Formula	System	Theory	Remark	Result
hydrogenated amorphous silicon carbonitride (SiCN:H) with 39% H (modelled as Si36N22C28H54)	one CO2 molecule, at one cell's lowest site, centred 2.51 Å from the nearest atom of the undisturbed glass, closest contact O to H 2.20 Å	r2SCAN+rVV10	not checked against measurements; the glass is a bond-switching model; for the intact gas, which may also react with the glass	solution energy (from the free gas, negative if bound) -0.56 eV; zero-point correction to the solution energy 0.02 eV
amorphous Si3N4, surface groups: 4.3 NH2/nm² + 4.3 NH/nm²	inhibitor layer of acetic acid (bound by AcOH + NH2* → C2H3O2* + NH3), supercell area of 1.16 nm²	HSE06-D3(BJ)//r2SCAN+rVV10	r2SCAN+rVV10 missed its lab check on layers' densities and losses; one patch of a glass that a learned potential made; the slab has a lower form	reaction energy per added molecule (from 0 to 0.9 per nm²) -0.70 eV; reaction energy per added molecule (from 0.9 to 1.7 per nm²) -0.55 eV; reaction energy per added molecule (from 1.7 to 2.6 per nm²) -0.45 eV; reaction energy per added molecule (from 2.6 to 3.4 per nm²) -0.47 eV; reaction energy per added molecule (from 3.4 to 4.3 per nm²) -0.37 eV
clean (111) facet of Cu	reaction C4H4N* + H2O → pyrrole + OH* at a full inhibitor layer of pyrrole (bound by pyrrole → C4H4N* + ½ H2; 4.0 per nm²), supercell area of 1.48 nm²	RPBE//r2SCAN+rVV10	r2SCAN+rVV10 missed its lab check on layers' densities and losses; includes a rearrangement of the surface	activation barrier (from the adsorbed state) 0.12 eV
N dopant at the O site of amorphous In-Ga-O with cation ratio In:Ga = 1:1	at an O site originally bonded to Ga at 1.82 Å, In at 2.03 Å, Ga at 2.11 Å	DFT-r2SCAN	a learned potential made the glass; not checked against measurements, and a related check on crystals missed; one site in one model; includes a lasting rearrangement of the glass	reaction energy of filling the O vacancy (negative if favourable) (from ½N2, charge 0 when empty and -1 when filled, Fermi level at the conduction band minimum) 0.89 eV; reaction energy of filling the O vacancy (negative if favourable) (from ½N2, charge +2 when empty and -1 when filled, Fermi level at the conduction band minimum) -0.32 eV
HCl adsorbed on fluorinated hexagonal La2O3(0001), with 15.0 F per nm²	coverage 0.83 per nm², reacted: split into Cl (on La) and H (on F), 1 Cl-H bond opened	rev-vdW-DF2//r2SCAN+rVV10	not checked against measurements; one of several forms of this termination; the surface is metastable, as it has a lower form; other products may be lower	reactive adsorption energy from the gas (negative if exothermic) -0.39 eV
a 4-layer stack of MoS2 in AbA BcB CaC AbA stacking	sites lettered from the bottom, anions in capitals, in an applied vertical field D/ε0, positive upward, atoms held fixed, steps are vacuum above minus below, without the applied field's own drop	DFT (LDA)	not checked against measurements	electrostatic potential step at -2 V/nm -4418.2 mV; electrostatic potential step at -1 V/nm -2334.3 mV; electrostatic potential step at -0.4 V/nm -1084.3 mV; electrostatic potential step at 0 V/nm -250.9 mV; electrostatic potential step at 0.4 V/nm 582.6 mV; electrostatic potential step at 1 V/nm 1832.6 mV
the gas-phase ion-pair formation e⁻ + Zn(NEt2) → Zn⁺ + NEt2⁻ + e⁻	-	ωB97M-V//ωB97X-D3(BJ)	not checked against measurements	thermochemical threshold energy at 0 K 9.16 eV
amorphous-phase Al2O3	one Ne atom, lowest-energy solute site in one amorphous cell, centred 2.51 Å from the nearest atom of the solute-free host, minimum solute–host separation r(Ne–O) = 2.60 Å	rev-vdW-DF2 on r2SCAN+rVV10 geometries	not checked against measurements; a learned potential made the glass	solution energy (from the free gas, negative if bound) 0.33 eV
oxygen vacancy near the a-HfO2/a-InGaZn4O7 interface	4.0 Å from interface 2 in a-InGaZn4O7, coordinated by 1 Ga and 2 Zn	DFT-HSE06	one site in one model; a metastable level; the glass itself may hold the carrier; this method missed its lab check	transition level above valence band of amorphous InGaZn4O7 (+1/0) 2.20 eV; transition level below conduction band of amorphous InGaZn4O7 (+1/0) 0.27 eV; transition level above valence band of amorphous HfO2 (+1/0) 2.23 eV; transition level below conduction band of amorphous HfO2 (+1/0) 3.32 eV
Be–La pair (neutral atoms, isolated)	lowest electronic state found, classical scattering, repulsive part of the potential, vs. center-of-mass energy	scalar-relativistic LDA	not checked against measurements	momentum-transfer cross section (at 100 eV) 2.67 Å²; momentum-transfer cross section (at 300 eV) 1.42 Å²; momentum-transfer cross section (at 1000 eV) 0.633 Å²; momentum-transfer cross section (at 3000 eV) 0.261 Å²
gas-phase silylation Rh(hfac)(CO)2 + Si2H6 → Rh(SiH3)(CO)2 + SiH3OC(CF3)(CHC(CF3)(O))	hfac: hexafluoroacetylacetonate	ωB97M-V//ωB97X-D3(BJ)	not checked against measurements	transition-state enthalpy at 298 K (relative to the separated reactants, singlet path, step 2 of 2) 76.3 kJ/mol
splitting of Co(CO)2* into Co(CO)* and CO* on the CoSi2(111) surface with silicon as the outermost layer	-	rev-vdW-DF2	this method puts whole depositions too far uphill	reaction energy (each species adsorbed separately) -0.40 eV